Calculated properties

CoZn [P63/mmc], (10-10) surface, 4.5 Å film by WC → average DOS within approximately ±0.2 eV of the Fermi level 0.981 states/eV per atom, DOS spin polarization near EF -54.52 %, maximum local spin moment 1.540 μ_B
GaAlPSb [R3m] by PBE → average DOS within approximately ±0.2 eV of the Fermi level 0.039 states/eV per atom
gamma-MoC (11-20), t_film = 5.8 Å by PBEsol → average DOS within approximately ±0.2 eV of the Fermi level 0.567 states/eV per atom
Ti2CN [R-3m] by r2SCAN → average DOS within approximately ±0.2 eV of the Fermi level 0.312 states/eV per atom, average band velocity magnitude at EF 6.339 10⁵ m/s
alpha-Fe by PBE → average DOS within approximately ±0.2 eV of the Fermi level 0.926 states/eV per atom, average band velocity magnitude at EF 4.214 10⁵ m/s, DOS spin polarization near EF 45.61 %, maximum local spin moment 2.119 μ_B [experiment: ordered moment 2.22 μB (bcc, for Fe, polarised neutron diffraction)]
Hf4Al2CN [P-3m1], (11-20) surface, 6.4 Å film by PBE → average DOS within approximately ±0.2 eV of the Fermi level 0.564 states/eV per atom
FeB-type MnB by vdW-DF-C09 → average DOS within approximately ±0.2 eV of the Fermi level 0.658 states/eV per atom, DOS spin polarization near EF 28.63 %, maximum local spin moment 1.653 μ_B
hexagonal Ti2OS2 (11-20) [P-6m2, #187], t_film = 8.4 Å by PBEsol → average DOS within approximately ±0.2 eV of the Fermi level 0.367 states/eV per atom